With BEEF-vdW, we obtain for titanium orthosilicate (TiSiO4) (space group P6_3mc) an effective mass of electrons of 2.91 mₑ.
Calculations on the Ba9Ga4 (101) surface (space group I4/m) (slab thickness = 10.4 Å) with PBEsol yield a surface energy σ of 0.36 J m⁻².
With r2SCAN+rVV10, we obtain for cadmium replacing scandium in strontium scandate (SrSc2O4) (space group Fd-3m) (sublattice concentration 1/8) a substitution energy E_sub of 8.18 eV.
With r2SCAN, we obtain for the (010) surface of In5As2Sb3 (space group Cm) (9.0 Å film) a valence band maximum below the vacuum level of 4.92 eV.
Calculations on a neutral scandium vacancy defect (site 1 of 2) in MgSc2HfO6 (space group R3) (40-atom supercell, referenced to the pure elements) with PET-OMat-S (machine-learned potential) yield a defect formation energy of 12.40 eV.
Calculations on the Ti2Au2C (10-11) surface (space group R-3m) (slab thickness = 7.9 Å) with PBEsol yield a vacuum work function of 3.81 eV.
Calculations on arsenic replacing iron in iron monosilicide (FeSi) (space group Pm-3m) (sublattice concentration 1/16) with r2SCAN yield an electronic density of states near the Fermi level (within about 0.4 eV) of 0.596 states/eV per atom.
Calculations on FeCoPdNi (space group P4mm) with vdW-DF2 yield an electronic density of states near the Fermi level (within about 0.4 eV) of 1.094 states/eV per atom, a spin polarisation near the Fermi level of -63.16 % and a largest atomic spin magnetic moment of 2.640 Bohr magnetons.
Calculations on zirconium replacing hafnium (site 2 of 2) in Hf2Ta5NbC8 (space group R3m) (doped with 16.7% zirconium) with r2SCAN yield a lattice parameter a of 3.189 Å, a unit-cell edge length c of 62.43 Å, an average bond length at the dopant site (6 nearest neighbors) of 2.308 Å and a ΔV/V (per-atom volumes) of 0.179 %.
Calculations on lithium iron(III) oxide (LiFeO2) (space group Cmcm) with r2SCAN yield a largest atomic spin magnetic moment of 4.093 Bohr magnetons. Experimentally, LiFeO2 (tetragonal, I41/amd) has an ordered moment of 4.5 μB (for Fe, 77 K).
Calculations on chlorine replacing oxygen in scandium oxyfluoride (ScOF) (space group P4_12_12) (doped with 25% chlorine) with PBEsol (remark: doubtful: the moment doesn't fit the electron count, so bands are partly filled on this k-mesh) yield a net spin magnetisation per cell of 0.900 Bohr magnetons and a largest atomic spin magnetic moment of 0.169 Bohr magnetons.
Calculations on a neutral lanthanum vacancy defect in LaRh4Ge2 (space group P4_2/mnm) (28-atom supercell, referenced to the pure elements) with optB88-vdW (remark: doubtful: it includes the strain energy of another functional's geometry) yield a defect formation energy of 3.25 eV.
Calculations on the (010) surface of CsKPt2O4 (space group Amm2) (5.1 Å film) with r2SCAN (remark: doubtful) yield an electronic density of states near the Fermi level (within about 0.2 eV) of 0.502 states/eV per atom.
With r2SCAN, we obtain for the (11-20) surface of palladium(II) selenide (PdSe) (space group R3m) (slab thickness = 10.6 Å) a surface energy σ of 0.47 J m⁻².
With HSE06, we obtain for a neutral Ga-on-Co antisite in Zr4CoGa (space group P4/mcc) (24-atom cell, from the pure elements) (remark: doubtful: it includes the strain energy of another functional's geometry) a defect formation energy of -1.26 eV.
Calculations on a sheet of WMoS3Se with HSE06 (remark: doubtful) yield a valence band maximum below the vacuum level of 6.30 eV.
Calculations on the HfAu5 (100) surface (space group C2/m) (slab thickness = 13.2 Å) with PBEsol yield a vacuum work function of 5.10 eV.
Calculations on the (010) surface of dinickel silicide (Ni2Si) (space group Pmmn) (slab thickness = 3.8 Å) with rev-vdW-DF2 yield a vacuum work function of 5.14 eV. Experiment gives Ni2Si (Pnma) a work function of 4.9 eV.
With r2SCAN+D3(BJ)+SOC, we obtain for the HfGe (100) surface (space group Cmcm) (slab thickness = 9.3 Å) a vacuum work function of 4.34 eV.
Calculations on CuAgAl12 (space group C2/m) with PBEsol yield a cell volume per atom of 15.8 Å³ per atom.
Calculations on an atomically thin sheet of tungsten ditelluride (WTe2) (space group P-6m2) (1-layer) with vdW-DF-cx yield an effective mass of electrons of 0.33 mₑ.
With PBEsol, we obtain for Sr4HgPb2 (space group R-3m) a C44 of 18.81 GPa, a Poisson's ratio from the Hill-averaged bulk and shear moduli of 0.225, a speed of sound (longitudinal, polycrystalline) of 2.912 km s⁻¹, a shear sound speed (polycrystalline) of 1.736 km s⁻¹ and a θD^el of 172.6 K.
With r2SCAN+rVV10, we obtain for the KFeMo2O8 (10-10) surface (space group P-3m1) (slab thickness = 9.8 Å) a net spin moment of 0.42 μB/atom.
Calculations on neutral antisite phosphorus on the arsenic sublattice in Al4N2PAs (space group R3m) (32-atom supercell) with PBEsol yield an electronic density of states near the Fermi level (within about 0.4 eV) of 0.120 states/eV per atom.